DFT results

Formula	System	Method	Remark	Result
an O vacancy near the interface of amorphous SiO2 on β-Ga2O3(-201)	2.9 Å into the β-Ga2O3 from interface 1, at a site bonded to 4 Ga	HSE06	one site in one model; one charge is only metastable; this method missed its lab check; includes rebonding	vertical level above valence band of β-Ga2O3 (charge -1 to 0) 2.39 eV; E(q = 0, geometry of q = -1) − E(q = 0, relaxed geometry) 1.86 eV; mass-weighted displacement ΔQ between charge states 0 and -1 15.3 amu^½ Å
interstitial O near the interface of amorphous Al2O3 on β-Ga2O3(-201)	3.1 Å into the amorphous Al2O3 from interface 1, bonded to 2 Al + 1 O at charge +2, bonded to 3 Al at charge -2	HSE06	one site in one model; its depth differs with its charge; this method missed its lab check; includes rebonding	vertical level above valence band of β-Ga2O3 (charge +1 to 0) 4.53 eV; E(q = 0, geometry of q = +1) − E(q = 0, relaxed geometry) 2.35 eV; mass-weighted displacement ΔQ between charge states +1 and 0 16.5 amu^½ Å